{"formula": "magnesium chromium manganese oxide Mg6CrMnO8", "sg": "P4/mmm", "case": "V_{O}^{×} center (next to 4 Mg and 2 Mn), supercell size: 32 atoms", "xc": "DFT (PBEsol)", "density of electronic states g(E) within roughly 0.4 eV on either side of the Fermi level [states/eV per atom]": 0.164, "spin polarization ratio near the Fermi energy [%]": -28.99, "total magnetization of the cell [μ_B]": 16.14, "highest spin magnetic moment among all atomic sites [μ_B]": 3.832}
{"formula": "GeSi8C", "sg": "R3m", "case": "Pb_{Si} center (site 1 of 8), sublattice concentration 1/32", "xc": "TPSS", "density of electronic states g(E) within roughly 0.4 eV on either side of the Fermi level [states/eV per atom]": 0.099}
{"formula": "lanthanum platinum aluminum silicide La2Pt4Al3Si", "sg": "P-4m2", "xc": "hybrid DFT (HSE06)", "density of electronic states g(E) within roughly 0.4 eV on either side of the Fermi level [states/eV per atom]": 0.474}
{"formula": "Ti2Ni2Cu2InAl", "sg": "P-4m2", "case": "Ta_{Ti} center (14-fold site), sublattice concentration 1/8", "xc": "hybrid DFT (HSE06)", "density of electronic states g(E) within roughly 0.4 eV on either side of the Fermi level [states/eV per atom]": 0.296}
{"formula": "titanium cobalt boride Ti2Co6B", "sg": "Fm-3m", "case": "Pd_{Co} center, sublattice concentration 1/24", "xc": "r²SCAN+rVV10", "remark": "doubtful", "density of electronic states g(E) within roughly 0.4 eV on either side of the Fermi level [states/eV per atom]": 0.381, "spin polarization ratio near the Fermi energy [%]": -48.17, "total magnetization of the cell [μ_B]": 10.74, "highest spin magnetic moment among all atomic sites [μ_B]": 0.874}
{"formula": "intermetallic Ru7Ir5", "sg": "P3m1", "case": "Pd_{Ru} center (site 3 of 7), Pd doping level: 3.57%", "xc": "mBEEF", "density of electronic states g(E) within roughly 0.4 eV on either side of the Fermi level [states/eV per atom]": 0.882}
{"formula": "Ni3AgIn2", "sg": "P-6m2", "case": "neutral Ag-on-Ni antisite, 36-atom cell", "xc": "DFT (r2SCAN)", "density of electronic states g(E) within roughly 0.4 eV on either side of the Fermi level [states/eV per atom]": 0.633}
{"formula": "yttrium scandium selenide YSc6Se8", "sg": "I4/mmm", "case": "I_{Se} center (6-fold site), sublattice concentration 1/16", "xc": "DFT (LDA)", "density of electronic states g(E) within roughly 0.4 eV on either side of the Fermi level [states/eV per atom]": 0.441}
{"formula": "titanium copper antimonide TiCu2Sb", "sg": "P4/mmm", "xc": "DFT (r2SCAN)", "density of electronic states g(E) within roughly 0.4 eV on either side of the Fermi level [states/eV per atom]": 0.453}
{"formula": "iron cobalt germanide Fe12CoGe3", "sg": "Pm-3m", "xc": "DFT (PBEsol)", "density of electronic states g(E) within roughly 0.4 eV on either side of the Fermi level [states/eV per atom]": 1.028, "spin polarization ratio near the Fermi energy [%]": -16.27, "highest spin magnetic moment among all atomic sites [μ_B]": 2.486}
{"formula": "Ca2Ru2O7", "sg": "I41/amd", "case": "P substituting for O (next to 2 Ru), 1 in 28", "xc": "hybrid DFT (HSE06)", "remark": "doubtful: the cell isn't fully relaxed", "density of electronic states g(E) within roughly 0.4 eV on either side of the Fermi level [states/eV per atom]": 0.312}
{"formula": "WRu2", "sg": "C2/c", "case": "Nb substituting for W, 1 in 16", "xc": "DFT (r2SCAN)", "density of electronic states g(E) within roughly 0.4 eV on either side of the Fermi level [states/eV per atom]": 0.753}
{"formula": "NiCuSn2", "sg": "Pmma", "case": "Zn substituting for Ni, 1 in 8", "xc": "DFT (PBEsol)", "density of electronic states g(E) within roughly 0.4 eV on either side of the Fermi level [states/eV per atom]": 0.464}
{"formula": "intermetallic Pd5CuAl6", "sg": "P2/m", "case": "Pd_{Al}^{×} center (8-fold site), supercell size: 24 atoms", "xc": "DFT (PBEsol)", "density of electronic states g(E) within roughly 0.4 eV on either side of the Fermi level [states/eV per atom]": 0.304}
{"formula": "hafnium zirconium vanadium sulfide Hf2Zr2VS10", "sg": "C2/m", "case": "Ti_{Zr} center, sublattice concentration 1/4", "xc": "rVV10", "density of electronic states g(E) within roughly 0.4 eV on either side of the Fermi level [states/eV per atom]": 0.249, "spin polarization ratio near the Fermi energy [%]": 61.57, "total magnetization of the cell [μ_B]": 2, "highest spin magnetic moment among all atomic sites [μ_B]": 0.982}
{"formula": "vanadium germanide V10Ge7", "sg": "P-31m", "case": "Sb_{Ge} center (12-fold site), sublattice concentration 1/14", "xc": "hybrid DFT (HSE06)", "density of electronic states g(E) within roughly 0.4 eV on either side of the Fermi level [states/eV per atom]": 0.513}
{"formula": "tantalum niobium tungsten carbide Ta2NbWC3", "sg": "R3m", "case": "W_{Ta}^{×} center (3-fold site), supercell size: 28 atoms", "xc": "DFT (PBEsol)", "density of electronic states g(E) within roughly 0.4 eV on either side of the Fermi level [states/eV per atom]": 0.375}
{"formula": "A15 Nb3Au", "case": "Ge_{Au} center, sublattice concentration 1/8", "xc": "DFT (PBEsol)", "density of electronic states g(E) within roughly 0.4 eV on either side of the Fermi level [states/eV per atom]": 1.119}
{"formula": "intermetallic VCo3", "sg": "Pm-3m", "case": "Hf_{V} center, sublattice concentration 1/8", "xc": "r²SCAN+rVV10", "density of electronic states g(E) within roughly 0.4 eV on either side of the Fermi level [states/eV per atom]": 0.827}
{"formula": "intermetallic Ba4AuGa", "sg": "P4/mmm", "case": "Y_{Ba} center (next to 5 Ba and 4 Ga), sublattice concentration 1/16", "xc": "hybrid DFT (HSE06)", "density of electronic states g(E) within roughly 0.4 eV on either side of the Fermi level [states/eV per atom]": 0.807}
{"formula": "Zr4CN3", "sg": "P4/mmm", "case": "Ge_{C} center, sublattice concentration 1/4", "xc": "DFT (LDA)", "density of electronic states g(E) within roughly 0.4 eV on either side of the Fermi level [states/eV per atom]": 0.317}
{"formula": "zirconium platinum germanide Zr6PtGe2", "sg": "P31m", "xc": "r²SCAN+SOC", "density of electronic states g(E) within roughly 0.4 eV on either side of the Fermi level [states/eV per atom]": 0.916}
{"formula": "Sc3As2Se", "sg": "C2/c", "xc": "r²SCAN+rVV10", "density of electronic states g(E) within roughly 0.4 eV on either side of the Fermi level [states/eV per atom]": 0.333}
{"formula": "TiRhP", "sg": "P31m", "case": "As substituting for P (next to 6 Rh and 3 Ti), 1 in 9", "xc": "DFT (r2SCAN)", "density of electronic states g(E) within roughly 0.4 eV on either side of the Fermi level [states/eV per atom]": 0.606}
{"formula": "USiS", "sg": "P4/nmm", "case": "V_{S}^{×} center, supercell size: 24 atoms", "xc": "hybrid DFT (HSE06)", "density of electronic states g(E) within roughly 0.4 eV on either side of the Fermi level [states/eV per atom]": 0.353, "spin polarization ratio near the Fermi energy [%]": 31.99, "total magnetization of the cell [μ_B]": 18.48, "highest spin magnetic moment among all atomic sites [μ_B]": 1.945}
{"formula": "zirconium titanium chromium nitride Zr2Ti2Cr3N7", "sg": "R3m", "xc": "OFR2", "density of electronic states g(E) within roughly 0.4 eV on either side of the Fermi level [states/eV per atom]": 0.297, "spin polarization ratio near the Fermi energy [%]": -20.70, "highest spin magnetic moment among all atomic sites [μ_B]": 2.519}
{"formula": "ytterbium nickel arsenide Yb2Ni12As7", "sg": "P-6", "case": "Co_{Ni} center (9-fold site), Co doping level: 8.33%", "xc": "DFT (r2SCAN)", "remark": "doubtful", "density of electronic states g(E) within roughly 0.4 eV on either side of the Fermi level [states/eV per atom]": 1.244}
{"formula": "intermetallic Zr4AgZn", "sg": "P4/mmm", "case": "Zn_{Zr}^{×} center (13-fold site), supercell size: 24 atoms", "xc": "hybrid DFT (HSE06)", "density of electronic states g(E) within roughly 0.4 eV on either side of the Fermi level [states/eV per atom]": 0.524}
{"formula": "bismuth indium nickel oxide BiInNi2O6", "sg": "R3", "case": "V_{In}^{×} center, supercell size: 40 atoms", "xc": "rVV10", "density of electronic states g(E) within roughly 0.4 eV on either side of the Fermi level [states/eV per atom]": 0.413, "spin polarization ratio near the Fermi energy [%]": 3.69, "total magnetization of the cell [μ_B]": 4.915, "highest spin magnetic moment among all atomic sites [μ_B]": 1.000}
{"formula": "Ta2Ru", "sg": "P-3m1", "case": "Nb substituting for Ta (next to 5 Ru and 3 Ta), 1 in 24", "xc": "hybrid DFT (HSE06)", "density of electronic states g(E) within roughly 0.4 eV on either side of the Fermi level [states/eV per atom]": 0.283}
{"formula": "intermetallic Hf6CoZn2", "sg": "P-62m", "case": "Nb_{Hf} center (13-fold site), Nb doping level: 8.33%", "xc": "BLYP", "density of electronic states g(E) within roughly 0.4 eV on either side of the Fermi level [states/eV per atom]": 1.107}
{"formula": "Nb2Rh3Ni3", "sg": "Pmmm", "case": "neutral O interstitial, 32-atom cell", "xc": "DFT (PBEsol)", "density of electronic states g(E) within roughly 0.4 eV on either side of the Fermi level [states/eV per atom]": 0.639}